Calculated properties

Crystal; Case; Functional; Remark; Bader charge of Rh (ground state) [e]; Bader charge of Rh (with the core hole, counting its charge) [e]
bare Rh(111); "surface Rh atom (bonded to H and 9 Rh, and to Si of the adsorbate; 0.1 Å above the adsorbate-free surface's top heavy atom; one of 2 alike) beside reacted SiH2(NMe2)2 (split into C4H12N2Si (on Rh) and 2 × H (on Rh)), coverage 1.01 per nm²"; r²SCAN on r²SCAN+rVV10 geometries; other products may be lower; -0.36; -0.40